optB88-vdW run on hexagonal cobalt monoboride (CoB) in P-6m2 finished: density of electronic states g(E) within roughly 0.2 eV on either side of the Fermi level = 0.442 states/eV per atom, mean magnitude of the group velocity on the Fermi surface = 2.155 10⁵ m/s
HSE06+D3 run on rhombohedral H3OBr in R3m finished: V/N = 13.7 A^3/atom
MN15-L run on VSeBr in P21/m finished: magnetic moment = 0.67 μ_B/atom
DFT-PBEsol run on tetragonal SbAsO4 in I41/a (remark: doubtful: two programs disagree under PBEsol) finished: single-crystal elastic constant C44 = -30.74 GPa
rVV10 run on rhombohedral GeBiTe3 in R-3, +1.5% uniaxial strain along [1-100] finished: E_strain = 0.906 meV per atom, axial stress under uniaxial loading (tensile positive) = 0.536 GPa
r2SCAN+SOC run on monoclinic ScInTe2 in Cm finished: V/N = 31.1 A^3/atom
PET-OMat-S (machine-learned potential) run on CaAgGeSi2 in I4mm (remark: without LO-TO splitting) finished: top zone-centre optical mode = 273 1/cm
DFT-PBEsol run on tetragonal MgAg2SnSe4 in P-42m, -3% uniaxial strain along [001] finished: computed band gap = 0.00 eV
MACE-MPA-0 (machine-learned potential) run on Ba2LuO3Cl in P4/nmm finished: Hill shear modulus = 31.17 GPa, E_VRH = 79.81 GPa, single-crystal elastic constant C11 = 115.0 GPa, single-crystal elastic constant C12 = 59.83 GPa, single-crystal elastic constant C13 = 35.14 GPa, single-crystal elastic constant C33 = 76.32 GPa
r2SCAN+rVV10 run on orthorhombic RuPt2 in Immm finished: density of electronic states g(E) within roughly 0.2 eV on either side of the Fermi level = 1.470 states/eV per atom, mean magnitude of the group velocity on the Fermi surface = 3.640 10⁵ m/s
DFT-PBEsol run on monoclinic CdN6 in C2, at 15 GPa finished: V/N = 10.3 A^3/atom
DFT-PBEsol run on tetragonal WPt in P4/nmm (remark: without LO-TO splitting) finished: top zone-centre optical mode = 217 1/cm
r2SCAN+D3(BJ)+SOC run on tetragonal TaZnBi in I4/mmm finished: V/N = 20.3 A^3/atom
OFR2 run on Pt2CuAu in I4/mmm (remark: doubtful: it includes the strain energy of another functional's geometry) finished: enthalpy of formation = -0.01 eV per atom
DFT-HSE06 run on cubic LiAgO in F-43m finished: V/N = 12.7 A^3/atom
BEEF-vdW run on monoclinic Mg6Ga3Si2Ge in C2, -2.4% biaxial strain in the (001) plane, other dimensions held finished: computed band gap = 0.00 eV
DFT-PBEsol run on hexagonal LaPtAs in P63/mmc finished: single-crystal elastic constant C44 = 39.24 GPa, ħω_p (directional average) = 1.953 eV, intraband plasma frequency ωp (E ∥ ab) = 2.238 eV, bare c-axis plasma frequency ωp,c = 1.194 eV, (ρλ)_avg over directions = 53.23 10⁻¹⁶ Ω m², in-plane ρλ product = 42.27 10⁻¹⁶ Ω m²
DFT-r2SCAN run on monoclinic Cs3RbAuI2Cl in Pm finished: density = 4.027 g/cm3, nearest-neighbor distance averaged over all atoms = 3.582 angstrom, unit-cell parameter a = 9.031 angstrom, b-axis lattice constant = 5.196 angstrom, c = 9.037 angstrom, lattice parameter β (conventional cell) = 109.3 deg
PET-OMAD-S (machine-learned potential) run on rhombohedral iridium trifluoride (IrF3) in R-3c finished: single-crystal elastic constant C44 = 48.99 GPa, polycrystalline Poisson's ratio ν (Hill average) = 0.304, longitudinal sound speed in the polycrystalline material = 3.369 km s⁻¹, polycrystalline transverse sound velocity = 1.786 km s⁻¹, θD^el = 259.1 K
r2SCAN-L run on Ta4Al in I4/m finished: V/N = 17.9 A^3/atom
DFT-HSE06 run on monoclinic Ag3Co3SeS5 in Cm (remark: doubtful: the cell and its end members may not have kept one structure) finished: alloy formation enthalpy from the R-3m parent compounds AgCoS2 and AgCoSe2 = 6.622 meV per atom
PET-OMat-S (machine-learned potential) run on tetragonal Pd2AgGa in P4/mmm (remark: without LO-TO splitting) finished: top zone-centre optical mode = 204 1/cm
r2SCAN+rVV10 run on trigonal HfTa2S4Se2 in P-3m1 finished: density = 7.158 g/cm3, nearest-neighbor distance averaged over all atoms = 2.519 angstrom, unit-cell parameter a = 3.496 angstrom, c = 18.11 angstrom, mean distance between the tantalum site and the 6 closest atoms = 2.543 angstrom
DFT-r2SCAN run on MgLiVO4 in Cmcm, at 10 GPa (remark: without LO-TO splitting) finished: top zone-centre optical mode = 953 1/cm